Task: estimate the r²SCAN result for the (11-20) surface of KCrS2 in P-3m1 (5.4 Å film).
Answer: E_vac − E_CBM 3.05 eV

Task: estimate the r²SCAN result for a neutral Ag-on-Cr antisite in CrAg7 in Fm-3m (32-atom cell).
Answer: average outward relaxation of the first-neighbor shell around the defect 0.007 angstrom and maximum host-atom displacement 0.007 angstrom